HSE06 gives AgCd2GaTe4 (Pmn21) a computed bandgap of 1.42 eV.

PBEsol predicts that RbK₂LaBr₆ (R3) (-0.5% biaxial strain parallel to (0001)) has an energy difference ΔE with respect to the unstrained lattice of 0.118 meV/atom and a direction-averaged in-plane stress σ$_{ip}$ (positive for tension) of -0.093 GPa.

HSE06 gives ScAuOSe (Cmme) a computed lowest direct band-gap energy E$_{dir}$ of 0.698 eV and a hole eff. mass (directional harmonic avg.) of 0.202 m0.

PBEsol gives YLuPSbO$_8$ (I$\bar{4}$m2) a hole eff. mass (directional harmonic avg.) of 4.447 m0, an isotropic shear modulus μ (Hill approximation) of 51.78 GPa, a VRH Young's modulus of 138.4 GPa, a C$_{11}$ of 235.7 GPa and a C$_{12}$ of 60.27 GPa.

LDA gives Mn$_5$HgS$_2$Te$_4$ (P3m1) (remark: not the ground state) a mean density of states in a window of roughly ±0.4 eV centred on E$_F$ of 0.513 states/eV per atom, a spin polarization P close to the Fermi level of -71.70 % and a maximum atom-resolved spin moment of 4.304 μB.

PBEsol predicts that ScIn$_2$YN$_4$ (R3m) has a lowest ω$_{opt}$(Γ) (< 0 if imaginary) of 88.72 cm⁻¹, a direction-averaged optical dielectric constant of 9.918 and a long-wavelength index of refraction (isotropic average) of 3.149.

MS1 predicts that TiSi$_3$C$_4$ (Pmm2) (+0.5% isotropic strain within the (001) plane) has an energy difference ΔE with respect to the unstrained lattice of 0.571 meV/atom and a direction-averaged in-plane stress σ$_{ip}$ (positive for tension) of 1.730 GPa.

r2SCAN+SOC predicts that MnAu$_5$ (Cmmm) has a mean density of states in a window of roughly ±0.2 eV centred on E$_F$ of 0.344 states/eV per atom, a maximum atom-resolved spin moment of 4.291 μB and a magnitude of the largest atomic orbital magnetic moment of 0.015 μB.

PBEsol gives Cu2Al2SSe3 (C2) a volume of 20.5 Å^3/atom.

PBEsol predicts that Ca$_4$Au$_4$Bi$_3$As (Imm2) has a formation energy from the elements of -0.70 eV/atom.

r²SCAN gives HfNb (P2$_1$/m) a volume of 20.0 Å^3/atom.

HSE06 gives Ga$_4$AlN$_5$ (I$\bar{4}$) a calculated density of 5.589 g/cm³, an average nearest-neighbour interatomic distance of 1.916 angstrom, a unit-cell parameter a of 7.068 angstrom, a length of lattice vector c of 4.471 angstrom and an average distance from the N site to its 4 nearest neighbors of 1.936 angstrom.

vdW-DF3-opt2 predicts that PdAg$_3$ (I4/mmm) has a volume of 16.5 Å^3/atom.

r²SCAN gives KSbTe$_2$ (R$\bar{3}$m) a lowest ω$_{opt}$(Γ) (< 0 if imaginary) of 58.64 cm⁻¹.

r2SCAN+SOC gives WSnO$_4$ (Pnna) (+2.25% (100) biaxial strain, out-of-plane dimension fixed) an energy difference ΔE with respect to the unstrained lattice of 8.802 meV/atom and a direction-averaged in-plane stress σ$_{ip}$ (positive for tension) of 4.287 GPa.

r²SCAN predicts that PtTe$_2$ (P$\bar{3}$m1) (shear strain of +1.5% between the [1$\bar{1}$00] and [11$\bar{2}$0] directions) has a mean density of states in a window of roughly ±0.2 eV centred on E$_F$ of 0.378 states/eV per atom, a mean Fermi velocity ⟨v$_F$⟩ of 5.089 10⁵ m/s, an energy difference ΔE with respect to the unstrained lattice of 0.913 meV/atom and a shearing stress (τ) of 0.752 GPa.

r²SCAN gives GaAlP2 (R3m) a lowest ω$_{opt}$(Γ) (< 0 if imaginary) of 96.94 cm⁻¹, an average lattice thermal conductivity at room temperature of 54.69 W/mK, a lattice thermal conductivity perpendicular to the c axis at room temperature of 59.53 W/mK, a c-axis lattice thermal conductivity at room temperature of 44.99 W/mK and an isotropic average of the lattice thermal conductivity tensor at room temperature in the absence of isotopic disorder of 56.16 W/mK.

vdW-DF3-opt1 predicts that ZrTe2 (R-3m) has a volume of 30.7 Å^3/atom.

r²SCAN gives ZrNbAlC (P$\bar{3}$m1) a unit-cell parameter a of 3.217 angstrom, a length of lattice vector c of 14.22 angstrom, a calculated density of 5.813 g/cm³ and an average nearest-neighbour interatomic distance of 2.403 angstrom.

r²SCAN gives Cs$_4$Pt$_2$S$_2$TeSe (Cm) a unit-cell parameter a of 8.764 angstrom, a b of 10.81 angstrom, a length of lattice vector c of 7.634 angstrom, a calculated density of 6.096 g/cm³, an average nearest-neighbour interatomic distance of 2.893 angstrom and a cell angle beta (conventional cell) of 116.0 deg.

HSE06 predicts that NaTe (P$\bar{1}$) has a computed lowest direct band-gap energy E$_{dir}$ of 1.466 eV.

r²SCAN predicts that CdZn3Hg2S5Se (Cm) has a lowest ω$_{opt}$(Γ) (< 0 if imaginary) of 13.87 cm⁻¹.

AM05+SOC gives L21 NbRu$_2$Ga (constrained to the NbRu$_2$Al lattice) a mean density of states in a window of roughly ±0.2 eV centred on E$_F$ of 0.074 states/eV per atom.

PBEsol predicts that CsNaCdO$_2$ (C2/m) has a formation energy from the elements of -1.17 eV/atom.